DFT results

Ta(HF)NF$_{2}$ on N-terminated ε-TaN(10$\bar{1}$1) / rev-vdW-DF2 (remark: some starts fell apart, so it may be short-lived) / adsorbate net charge from Bader charge analysis -0.56 e / adsorption-induced work function change at a coverage of one adsorbate per 1.12 nm² 0.11 eV / harmonic ν$_{max}$ of the adsorbate 3460 1/cm
XeF2 adsorbed on chlorinated monoclinic HfO2(-111), with 2.3 terminal Cl and 6.9 bridging Cl per nm², coverage 0.76 per nm², intact / r²SCAN+rVV10 (remark: at best metastable, as a reacted form is lower in r2SCAN+rVV10) / Q$_{Bader}$(adsorbate), net -0.01 e / adsorption-induced vacuum level shift -0.06 eV
Ni(CH$_{2}$CHCH$_{2}$)(CH$_{2}$CCH$_{2}$) on δ-Ni$_{2}$Si(100), Ni-terminated, in the b < a < c axis setting / rev-vdW-DF2 / adsorbate net charge from Bader charge analysis -0.55 e / adsorption-induced work function change at a coverage of one adsorbate per 1.05 nm² -0.55 eV / harmonic ν$_{max}$ of the adsorbate 3067 1/cm
Al(N(CH$_{3}$)$_{2}$)(CH$_{3}$O) adsorbate on Al$_{3}$Ta(110) with Al termination / rev-vdW-DF2 / adsorbate net charge from Bader charge analysis -0.39 e / adsorption-induced work function change at a coverage of one adsorbate per 1.4 nm² -0.74 eV / harmonic ν$_{max}$ of the adsorbate 3014 1/cm
CCHCHCHO on Ru(10$\bar{1}$1) / rev-vdW-DF2 / adsorbate net charge from Bader charge analysis -1.14 e / adsorption-induced work function change at a coverage of one adsorbate per 0.93 nm² -0.55 eV / harmonic ν$_{max}$ of the adsorbate 3057 1/cm
SiSiSi adsorbed on Mo(110) / rev-vdW-DF2 / adsorbate net charge from Bader charge analysis -0.68 e / adsorption-induced work function change at a coverage of one adsorbate per 1.12 nm² 0.09 eV / harmonic ν$_{max}$ of the adsorbate 329 1/cm
ZnF adsorbed on W(110) / rev-vdW-DF2 (remark: some starts fell apart, so it may be short-lived) / adsorbate net charge from Bader charge analysis -0.47 e / adsorption-induced work function change at a coverage of one adsorbate per 1.14 nm² -0.18 eV / harmonic ν$_{max}$ of the adsorbate 394 1/cm
Al(CH$_{3}$CH(CH$_{2}$)CH$_{3}$)Cl* on Al/Co-terminated CoAl(110) / rev-vdW-DF2 / adsorbate net charge from Bader charge analysis 0.49 e / adsorption-induced work function change at a coverage of one adsorbate per 0.91 nm² -0.33 eV / harmonic ν$_{max}$ of the adsorbate 2994 1/cm